Computed values

Crystal & Symmetry & Theory & Electronic permittivity & Ionic permittivity & Refractive index & Birefringence & Reflectance below the gap & Electronic polarisability [Å³ per formula unit] \\
\hline
calcium iridium oxide (CaIr$_{2}$O$_{6}$) & P$\bar{3}$1m & PBEsol+U & 16.3 & 5.34 & 4.04 & 1.962 & 0.363 & 22.9 \\